Computed values

formula, symmetry, theory, result
NaGeO(AsO4), C2/c, "r2SCAN, harmonic", "lowest optical phonon at Γ (negative if imaginary) by r2SCAN 96 cm⁻¹; highest phonon at Γ without the LO shift by r2SCAN 926 cm⁻¹; lowest phonon among the waves that double the cell (negative if imaginary) by r2SCAN 75 cm⁻¹; most imaginary phonon (negative, or 0 if there is none) by r2SCAN 0 cm⁻¹; top of the phonon spectrum by r2SCAN 937 cm⁻¹; mean phonon frequency by r2SCAN 404 cm⁻¹"
PtIn4Te2, I4/mcm, DFT-r2SCAN, calculated band gap 0.00 eV
orthorhombic Bi₂MgBa, No. 44, DFT-r2SCAN, density 6.89 g/cm³; energy above competing phases -14 meV/atom; cohesive energy 2.89 eV/atom; states at Fermi level 0.06 per eV per atom
rhombohedral rubidium hexafluorophosphate, No. 148, DFT-r2SCAN, centre of the filled Rb p states -6.15 eV
tetragonal TlMnAs, No. 129, DFT-r2SCAN, density 7.54 g/cm³; cohesive energy 3.04 eV/atom; states at Fermi level 0.059 per eV per atom
tetragonal HgRa₂Se₂, No. 129, HSEsol, magnetic moment 0.00 μB/atom
KAgIn2Te4, I-4, DFT-HSE06, calculated band gap 0.75 eV
pyrochlore In₂Mn₂O₇, -, r2SCAN+U fit to orders, magnon bandwidth by the fit to orders 44 meV; spin-wave stiffness by the fit to orders 72 meV Å²